First-principles data

[GGA-PBEsol] AlMn2Zn [P4/mmm, no. 123]: volume = 12.7 Å³ per atom
[HSE06] Bi4RhZn [P4/mmm, no. 123]: volume = 26.4 Å³ per atom
[HSE06] Ba5O8SrZr [Immm, no. 71]: volume = 20.1 Å³ per atom
[r²SCAN] Lu2Sc4SiZn5 [C2/m, no. 12]: volume = 19.1 Å³ per atom
[r²SCAN+D3(BJ)] S4Si3SnTe4 [P1, no. 1]: volume = 30.3 Å³ per atom
[GGA-PBEsol] Ag5Ba6Pd [Cmmm, no. 65]: volume = 31.0 Å³ per atom
[PET-OMAD-S+D3(BJ) (machine-learned potential)] ITaTe4 [P-1, no. 2] (remark: doubtful: it relaxed to a cell whose proportions differ from the given one's by over 8%): volume = 27.9 Å³ per atom
[r²SCAN] LaCrCl2F4 [I4/mmm]: volume = 22.9 Å³ per atom